{"compound": "N2 Po1 Th2", "space_group": "I4/mmm, #139", "method": "r2SCAN shifted to the HSE06 gap", "computed energy difference ΔE (absorption onset minus band gap) [eV]": 0.15, "direct absorption onset at α = 10 μm⁻¹ [eV]": 2.53, "direct optical absorption coefficient α at λ = 589 nm [per μm]": 0.89, "theoretical maximum power conversion efficiency of a 0.5 μm thick solar cell from direct absorption [%]": 18.6}
{"compound": "Au2 Ba1 O2", "space_group": "I41/amd, #141", "method": "r2SCAN shifted to the HSE06 gap+SOC", "computed energy difference ΔE (absorption onset minus band gap) [eV]": 0.17, "direct absorption onset at α = 10 μm⁻¹ [eV]": 3.07, "direct optical absorption coefficient α at λ = 589 nm [per μm]": 0.00, "theoretical maximum power conversion efficiency of a 0.5 μm thick solar cell from direct absorption [%]": 14.6}
{"compound": "Ce3 K4 S8", "space_group": "R-3m, #166", "method": "r2SCAN+rVV10 shifted to the HSE06 gap", "computed energy difference ΔE (absorption onset minus band gap) [eV]": 0.14, "direct absorption onset at α = 10 μm⁻¹ [eV]": 2.68, "direct optical absorption coefficient α at λ = 589 nm [per μm]": 0.00, "theoretical maximum power conversion efficiency of a 0.5 μm thick solar cell from direct absorption [%]": 16.2}
{"compound": "Na2CdIrCl8", "space_group": "P2/m", "method": "r2SCAN+rVV10 shifted to the HSE06 gap", "computed energy difference ΔE (absorption onset minus band gap) [eV]": 0.09, "direct absorption onset at α = 10 μm⁻¹ [eV]": 1.88, "direct optical absorption coefficient α at λ = 589 nm [per μm]": 6.3, "theoretical maximum power conversion efficiency of a 0.5 μm thick solar cell from direct absorption [%]": 30.0}
{"compound": "Cu2 Gd1 La3 O8", "space_group": "P4mm, #99", "method": "r2SCAN shifted to the HSE06 gap", "computed energy difference ΔE (absorption onset minus band gap) [eV]": 0.86, "direct absorption onset at α = 10 μm⁻¹ [eV]": 3.12, "direct optical absorption coefficient α at λ = 589 nm [per μm]": 0.00, "theoretical maximum power conversion efficiency of a 0.5 μm thick solar cell from direct absorption [%]": 3.5}
{"compound": "Ag1 Bi1 Ca1 Se3", "space_group": "P21/m, #11", "method": "r2SCAN shifted to the HSE06 gap+SOC", "computed energy difference ΔE (absorption onset minus band gap) [eV]": 0.35, "direct absorption onset at α = 10 μm⁻¹ [eV]": 1.93, "direct optical absorption coefficient α at λ = 589 nm [per μm]": 16, "theoretical maximum power conversion efficiency of a 0.5 μm thick solar cell from direct absorption [%]": 23.1}
{"compound": "As4 In2 Mg1 Sn1", "space_group": "I-42m, #121", "method": "r2SCAN+rVV10 shifted to the HSE06 gap", "computed energy difference ΔE (absorption onset minus band gap) [eV]": 0.07, "direct absorption onset at α = 10 μm⁻¹ [eV]": 2.18, "direct optical absorption coefficient α at λ = 589 nm [per μm]": 8.6, "theoretical maximum power conversion efficiency of a 0.5 μm thick solar cell from direct absorption [%]": 27.9}
{"compound": "GdSiO", "space_group": "R-3m", "method": "r2SCAN shifted to the HSE06 gap", "computed energy difference ΔE (absorption onset minus band gap) [eV]": 0.32, "direct absorption onset at α = 10 μm⁻¹ [eV]": 1.96, "direct optical absorption coefficient α at λ = 589 nm [per μm]": 13, "theoretical maximum power conversion efficiency of a 0.5 μm thick solar cell from direct absorption [%]": 23.2}
{"compound": "Ba1 Ca1 Pb1", "space_group": "Pnma, #62", "method": "r2SCAN shifted to the HSE06 gap", "computed energy difference ΔE (absorption onset minus band gap) [eV]": 0.07, "direct absorption onset at α = 10 μm⁻¹ [eV]": 1.33, "direct optical absorption coefficient α at λ = 589 nm [per μm]": 48, "theoretical maximum power conversion efficiency of a 0.5 μm thick solar cell from direct absorption [%]": 18.4}
{"compound": "Bi24 O41 V2", "space_group": "P222, #16", "method": "r2SCAN shifted to the HSE06 gap+SOC", "computed energy difference ΔE (absorption onset minus band gap) [eV]": 0.27, "direct absorption onset at α = 10 μm⁻¹ [eV]": 3.68, "direct optical absorption coefficient α at λ = 589 nm [per μm]": 0.00, "theoretical maximum power conversion efficiency of a 0.5 μm thick solar cell from direct absorption [%]": 7.3}
{"compound": "MoO2Cl2", "space_group": "Pmm2", "method": "r2SCAN+rVV10 shifted to the HSE06 gap", "computed energy difference ΔE (absorption onset minus band gap) [eV]": 0.02, "direct absorption onset at α = 10 μm⁻¹ [eV]": 2.39, "direct optical absorption coefficient α at λ = 589 nm [per μm]": 0.00, "theoretical maximum power conversion efficiency of a 0.5 μm thick solar cell from direct absorption [%]": 15.0}
{"compound": "Ba5Hf4S13", "space_group": "I4/mmm", "method": "r2SCAN+rVV10 shifted to the HSE06 gap", "computed energy difference ΔE (absorption onset minus band gap) [eV]": 0.63, "direct absorption onset at α = 10 μm⁻¹ [eV]": 2.54, "direct optical absorption coefficient α at λ = 589 nm [per μm]": 1.6, "theoretical maximum power conversion efficiency of a 0.5 μm thick solar cell from direct absorption [%]": 15.3}
{"compound": "Y2PbAt2", "space_group": "R-3m", "method": "r2SCAN+rVV10 shifted to the HSE06 gap", "computed energy difference ΔE (absorption onset minus band gap) [eV]": 0.59, "direct absorption onset at α = 10 μm⁻¹ [eV]": 1.04, "direct optical absorption coefficient α at λ = 589 nm [per μm]": 21, "theoretical maximum power conversion efficiency of a 0.5 μm thick solar cell from direct absorption [%]": 7.6}
{"compound": "Ir1 P3 Si3", "space_group": "P1, #1", "method": "r2SCAN shifted to the HSE06 gap", "computed energy difference ΔE (absorption onset minus band gap) [eV]": 0.62, "direct absorption onset at α = 10 μm⁻¹ [eV]": 2.33, "direct optical absorption coefficient α at λ = 589 nm [per μm]": 0.71, "theoretical maximum power conversion efficiency of a 0.5 μm thick solar cell from direct absorption [%]": 13.3}
{"compound": "MnRhGeO6", "space_group": "P42nm", "method": "r2SCAN+U shifted to the HSE06 gap", "computed energy difference ΔE (absorption onset minus band gap) [eV]": 0.03, "direct absorption onset at α = 10 μm⁻¹ [eV]": 1.51, "direct optical absorption coefficient α at λ = 589 nm [per μm]": 12, "theoretical maximum power conversion efficiency of a 0.5 μm thick solar cell from direct absorption [%]": 31.1}
{"compound": "Cd3 Se2 Te1", "space_group": "Fdd2, #43", "method": "r2SCAN+rVV10 shifted to the HSE06 gap", "computed energy difference ΔE (absorption onset minus band gap) [eV]": 0.05, "direct absorption onset at α = 10 μm⁻¹ [eV]": 2.86, "direct optical absorption coefficient α at λ = 589 nm [per μm]": 5.5, "theoretical maximum power conversion efficiency of a 0.5 μm thick solar cell from direct absorption [%]": 30.5}